compound & space group & system & method & average volume per atom [Å3/atom] \\
\hline
Ir3Si & I4/mcm & -2% biaxial strain in the (110) plane & PBEsol & 13 \\